First-principles data

XeF2 on Si0.5Ge0.5(100)-(2×1):H, one H on every dimer atom, molecularly adsorbed at 0.82 per nm² by RPBE-D3//r2SCAN+rVV10 (remark: not checked against measurements; one random arrangement of the alloy; at best metastable, as a reacted form is lower in r2SCAN+rVV10) → adsorption energy (negative if bound) -0.25 eV
the gas-phase dissociation Hdmap → CH2NMe2 + CH3CHOH, parent molecule: 1-dimethylamino-2-propanol by B2GP-PLYP-D3(BJ)//ωB97X-D3(BJ) (remark: not checked against measurements) → bond dissociation energy at 0 K 3.26 eV
cubic Y2O3 [Ia-3], F on O's site next to a vacancy of O, in the lowest form on its migration path by r²SCAN (remark: a rival form or path lies close; not checked against measurements) → lowest principal value of the elastic dipole (positive if it expands the crystal) (charge +1, Fermi level at the valence band top) 1.3 eV, middle principal value of the elastic dipole (positive if it expands the crystal) (charge +1, Fermi level at the valence band top) 3.1 eV, highest principal value of the elastic dipole (positive if it expands the crystal) (charge +1, Fermi level at the valence band top) 3.1 eV
unsupported 6-cation-layer (001) slab cleaved from ferroelectric o-ZrO2 (Pca21), polar axis ∥ c, 1×2 cell (53 Å²), OH⁻ adsorption on the (+) face and H⁺ adsorption on the (−) face, 1 each per cell by one-shot HSE06 on r2SCAN+rVV10 orbitals and geometries (remark: this method missed its lab check; sensitive to the arrangement of H; the k-mesh can miss a band edge) → ionisation energy (from the bulk band edge, polarization's positive face) 8.98 eV, ionisation energy (from the bulk band edge, polarization's negative face) 7.76 eV